First-principles data

half-Heusler MnRhSb, (1 1 0) face, film 6.4 angstroms in thickness
functional: r2SCAN
WF: 4.39 eV